Calculations on HfAu [P4/nmm, tetragonal] with PBE+D3 yield a volume per atom of 19.0 Å3/atom.